Simulation summary

When monoclinic Rb₂Ce₂ScS₆ (#12) is calculated with r²SCAN+rVV10, the mean Bader charge (Rb) is 0.82 e, the mean Bader charge (Ce) is 1.95 e, the mean Bader charge (Sc) is 1.89 e and the mean Bader charge (S) is -1.24 e.
When tetragonal MgHfCo₂ (#123) is calculated with r2SCAN, the mean Bader charge (Mg) is 1.57 e, the mean Bader charge (Hf) is 1.23 e and the mean Bader charge (Co) is -1.40 e.